InGaZnO4 (amorphous, low density, 5.53 g/cm³), O atom (bonded to 1 In, 1 Ga and 2 Zn; 3.29 Å from the defect) at interstitial H (charge +1; as a hydroxyl; nearest metals Zn at 2.3 Å, Ga at 2.4 Å, Zn at 2.8 Å, Zn at 2.9 Å and Zn at 3.1 Å) / r2SCAN meta-GGA (remark: such values missed their lab check; a learned potential made the glass; the sign means little, as η is near 1) / C_Q (e²qQ/h) of ¹⁷O 2.66 MHz / η_Q 0.94
a-InGaZnO (In:Ga:Zn = 3:1:2), O atom (bonded to 2 In and 1 Zn; to 2 In, 1 Ga and 1 Zn without the defect; 1.69 Å from the defect) at an O vacancy (charge +2; the missing O was bonded to 2 In and 2 Zn; nearest metals Zn at 1.9 Å, In at 2.2 Å, In at 2.3 Å, Zn at 2.5 Å and In at 3.6 Å) / LAK on r2SCAN geometries (remark: such values missed their lab check; a learned potential made the glass) / C_Q (e²qQ/h) of ¹⁷O -1.68 MHz